First-principles data

When a 5-atom gold cluster on the bare (0001) face of β-Si₃N₄ (no reaction with the surface) is calculated with rev-vdW-DF2 (remark: the same calculation in r2SCAN+rVV10 missed its lab check; the surface is metastable, as it has a lower form; the flat form isn't level), the energy of the heaped or upright form less the flat-lying form is -0.08 eV.
When the gas-phase reaction HfEt4 → HfHEt3 + C2H4 is calculated with PBE0-D3(BJ) (remark: not checked against measurements; the saddle lies below the separated products), the enthalpy of activation at 298 K (one step) is 118.5 kJ mol⁻¹ and the molar entropy of activation for one step at 298 K and 1 bar is -43 J/(mol K).
When a surface N atom (bonded to 5 Ti; level with the surface's top heavy atom; one of 13 alike) of pristine TiN(100) is calculated with RPBE ΔSCF on r2SCAN+rVV10 geometries (remark: its lab check passed, but had no case like this), the N 1s core-level binding energy relative to E_F (calibrated against one experimental peak) is 396.82 eV and the E_B(N 1s) − E_B(substrate N 1s) is -0.39 eV.
When the Si-S pair (Si on Cu's site and S on Cu's site) in Cu (space group Fm-3m) (108-site supercell, 3.09 Å apart, on lattice sites 2.53 Å apart, sharing no host neighbours) is calculated with r2SCAN, the relaxation volume change ΔV_rel on pairing is 1.4 Å3, the maximum host-atom displacement is 0.13 Å, the Bader charge on Si is 0.11 e, the closest Si-Cu contact is 2.40 Å, the displacement of Si from the ideal lattice site is 0.17 Å and the Bader charge on S is -0.74 e.
We ran LAK on r2SCAN geometries on an O atom (bonded to 2 Ga and 1 Zn; 3.24 Å from the defect) at interstitial H (charge -1; as a hydroxyl; nearest metals Ga at 2.4 Å, In at 2.5 Å, Ga at 3.0 Å, In at 3.3 Å and Ga at 3.3 Å) in amorphous In-Ga-Zn oxide (In:Ga:Zn = 1:2:1) (remark: such values missed their lab check; a learned potential made the glass; metals trap two of the electrons, and in HSE06 such forms are almost never as stable as charge +1; includes a lasting rearrangement of the glass) and found that its ¹⁷O quadrupole coupling C_Q (eQV_zz/h) is 4.90 MHz.
We ran HSE06 on r2SCAN+rVV10 geometries on monoclinic (P21/c) HfO2 with Lu on 6.25% of the cation sites and Ta on 6.25% of the cation sites (stress-free, one quasi-random Hf28Lu2Ta2O64 cell) (remark: not checked against measurements) and found that its shift of the highest occupied level from its position in the polar Pca2_1 phase, using anion alignment is 0.03 eV and its conduction-band-minimum shift from the polar Pca21 phase's value, anion-aligned is -0.12 eV.
We ran r2SCAN-D4//ωB97X-D3(BJ) on gaseous RhO (name: rhodium monoxide) (remark: not checked against measurements) and found that its VIE is 8.86 eV, its adiabatic ionisation potential (AIP) is 8.84 eV, its EA (vertical) is 1.53 eV, its adiabatic electron affinity (AEA) is 1.53 eV and its vertical detachment energy of the anion is 1.53 eV.
We ran HSE06 on wurtzite Al0.67Sc0.33N with Lu on 2.08% of the cation sites (stress-free, one quasi-random Al31Sc16LuN48 cell, single domain) (remark: not checked against measurements) and found that its piezoelectric tensor component e33 is 2.56 C/m2, its piezoelectric tensor component e31 is -0.72 C/m2, its piezoelectric tensor component e15 is -0.23 C/m2 and its piezoelectric modulus e31,f of a laterally clamped film is -2.42 C/m2.
We ran HSE06 (relaxed in HSE06) on the O-site N dopant in a-InGaZnO₄ (O site, defect-free cell: d(O–Ga) = 1.86 Å, d(O–In) = 2.17 Å, d(O–Zn) = 2.18, 2.19 Å) (remark: a learned potential made the glass; not checked against measurements, and a related check on crystals missed; one site in one model) and found that its reaction energy ΔE for V_O (charge 0) + ½N₂ → filled site (charge -1) with E_F at the conduction band minimum (negative if favourable) is 0.22 eV and its reaction energy ΔE for V_O (charge +2) + ½N₂ → filled site (charge -1) with E_F at the conduction band minimum (negative if favourable) is 0.13 eV.
We ran r2SCAN+rVV10 on a C atom (in a molecule with no bond to the surface; bonded to H and 2 N) of intact adsorbed imidazole on amorphous SiO2 with 4.1 Si-CH3 per nm² (coverage 0.69 per nm²) (remark: one small patch, and a learned potential made the glass) and found that its carbon–hydrogen bond length is 1.08 Å, its shortest C–N bond length is 1.31 Å, its distance from C to its farthest bonded N neighbor is 1.36 Å and its vertical distance above the highest heavy atom of the adsorbate-free surface is -1.7 Å.
We ran transition-state theory on optB88-vdW//r2SCAN+rVV10 on the reaction Hf(NMe2)4 → C8H23HfN4* + H* (by C-H scission; Hf(NMe2)4 = tetrakis(dimethylamido)hafnium) at a full inhibitor layer of methanethiol (bound by MeSH → CH3S* + ½ H2; 6.3 per nm²) on bare Ru(0001) (1.57 nm² cell, gas at 10 Pa) (remark: not checked against measurements; with estimated vibrations) and found that its Arrhenius activation energy E_a with the adsorbed state as initial state, T = 250 °C is 1.90 eV, its log10 of the rate constant from the adsorbed state in s⁻¹ at 250 °C is -9.7, its log10 of the backward rate constant (s⁻¹) at 250 °C is 6.2 and its log10 of the reaction probability per impingement at T = 250 °C is -21.7.
When one N₂ on free-standing 1L h-BN with a ring hexavacancy (6 edge atoms, one H each) is calculated with transition-state theory on r2SCAN+rVV10 (remark: not checked against measurements; rough, by a factor of ten or more; no tunnelling), the log10(rate/s⁻¹) for single-pore barrier crossing from the gas (p = 1 bar, T = 25 °C) is -20.2, the log₁₀ of the preexponential factor A in s⁻¹ for crossing the membrane, per opening, from gas at 25 °C and 1 bar is 4.6, the log10(rate/s⁻¹) for single-pore barrier crossing from the gas (p = 1 bar, T = 400 °C) is -5.8 and the log₁₀ of the preexponential factor A in s⁻¹ for crossing the membrane, per opening, from gas at 400 °C and 1 bar is 5.2.